DFT results

When a 2D form of CdI2-type PtSe2 (1 layer) is calculated with rev-vdW-DF2, the IP is 5.78 eV.
When the rhombohedral Si2GeSn(11-20) surface (space group R3m, No. 160) (10.2 Å film, hydrogen-capped) is calculated with PBE, the IP is 4.48 eV.
We ran PBEsol on the (010) surface of BiSb3Te6 (space group Cm) (4.3 Å film) and found that its IP is 4.75 eV.
We ran PBE+D3(BJ) on the (11-20) surface of InGaSbAs (space group R3m) (8.8 Å film) and found that its IP is 4.65 eV.
When the (100) surface of In2PBr (space group Pmn21) (6.2 Å film) is calculated with PBEsol+D3(BJ), the IP is 4.66 eV.
We ran HSE06@PBE on a film with its surfaces parallel to the (110) planes of BPC2 (about 11 Å thick ({112} on the underlying tetragonal axes), with In for the outermost B) and found that its IP is 4.91 eV.
When the tetragonal Al3PAs2(100) surface (space group I-4m2, No. 119) (10.0 Å film) is calculated with revPBE, the IP is 5.32 eV.
We ran HSEsol on the (11-20) surface of B2NP (space group R3m) (7.3 Å film) and found that its IP is 5.54 eV.
We ran PBE on the (11-20) surface of rhombohedral Sb (space group R-3m) (6.6 Å film) and found that its IP is 4.68 eV.
When the monoclinic Sc3Al2N5(100) surface (space group C2/m, No. 12) (13.2 Å film) is calculated with PBE, the IP is 4.04 eV.
When the trigonal InAlP2(11-20) surface (space group P3m1, No. 156) (10.0 Å film) is calculated with PBEsol, the IP is 5.47 eV.
When a film with its surfaces parallel to the (11-20) planes of Hg2Zn3S5 (about 8 Å thick (on the ordered crystal's own axes)) is calculated with r2SCAN+rVV10, the IP is 6.11 eV.